Calculated properties

At the r2SCAN meta-GGA level, the bound C–vacancy pair, with the vacancy on the Mo site, in hexagonal MoP (P-6m2) (C coordination: 3 P + 1 Mo) shows a C vibrational energy ħω (lowest of three modes, frozen host lattice) of 65 meV, a second-lowest of the three local vibrational mode energies of C (host atoms fixed) of 98 meV and a vibrational quantum hν of C in a rigid host (stiffest of three modes) of 98 meV.

At the PBEsol on HSE06 geometries level, an O vacancy (charge 0; 1.6 Å into the amorphous HfO2 from the SiO2/HfO2 interface nearest the channel's upper face; nearest its centre are O at 1.4 Å, O at 1.6 Å and Hf at 2.0 Å) in a stack of Si(001)/SiO2/HfO2 stack (remark: atoms' shifts narrowly missed their lab check; one small model of the interface; atoms move off their sites; the defect has rebonded away from its first site) shows an initial-state O 1s binding energy shift due to the defect, for a single atom 1.4 Å from the defect centre of 0.03 eV, an initial-state O 1s binding energy shift due to the defect, for a single atom 1.6 Å from the defect centre of -0.51 eV, an initial-state Hf 4f binding energy shift due to the defect, for a single atom 2.0 Å from the defect centre of -0.35 eV, an initial-state O 1s binding energy shift due to the defect, for a single atom 2.5 Å from the defect centre of -0.68 eV, an initial-state Hf 4f binding energy shift due to the defect, for a single atom 2.5 Å from the defect centre of -0.58 eV and an initial-state Hf 4f binding energy shift due to the defect, for a single atom 2.6 Å from the defect centre of -0.30 eV.

According to PBEsol at r²SCAN's lattice, a substitutional titanium impurity at the hafnium site complexed with a substitutional carbon impurity at the oxygen site in ordered Hf0.5Zr0.5O2 (Pc) (polar orthorhombic phase, alternating Hf and Zr (001) planes, +2 charge state, 3-fold coordinated O site, C1 symmetry) has an average distance between the defect C atom and 2 neighboring O atoms of 1.459 Å.

According to HSE06 on r²SCAN+rVV10 geometries, polar orthorhombic (Pca21) ZrO2 with N on 3.12% of the anion sites and compensating vacancies on 1.56% of the O sites ((001) film, biaxial strain of 0%, Zr32O61N2 cell, uniform switching in which the structure passes through the tetragonal phase) has a theoretical bandgap (at the transition state) of 4.7 eV.

According to r2SCAN meta-GGA, an Si₂=S• centre in place of the Si₂=N• dangling bond near the interface of Si3N4 on the polar faces of GaN (interface 1, GaN (0001) (Ga face)/amorphous Si3N4, d = 5.4 Å into the Si3N4) (remark: one site in one model; not checked against measurements) has a passivation reaction energy (negative if exothermic) exchanging atoms with orthorhombic S8 and N2 molecules (Fermi level at mid-gap of GaN) of -0.42 eV.

According to r²SCAN+rVV10//rev-vdW-DF2, the reaction Si(CH3)2(N(C(CH3)(NCH(CH3)2))(CH(CH3)2))* → Si(CH3)(N(C(CH3)(NCH(CH3)2))(CH(CH3)2))* + CH3* on Co(0001) (remark: not checked against measurements) has a reaction energy with each species adsorbed separately of -0.16 eV.

According to r²SCAN+rVV10, missing O atom near the interface of amorphous HfO2 with amorphous SiO2, atomistic model 2 (0.3 Å into the amorphous HfO2 from interface 1, total charge 0, reaction: the O vacancy + H2 → 2 H on its cations) (remark: one path at one site in one model; the H2 is bound to the site; may include a change elsewhere in the stack; the start was held apart, and is no minimum; not checked against measurements) has an EIS relative to neutral site + H2(g) of 0.76 eV.

According to RPBE//rev-vdW-DF2, the reaction Hf(N(CH3)2)3(Cp)* → Hf(CH3NCH2)(N(CH3)2)2(Cp)* + H* on Hf/N-terminated HfN(100) (remark: this method puts whole depositions too far uphill) has a reaction energy with each species adsorbed separately of -1.12 eV.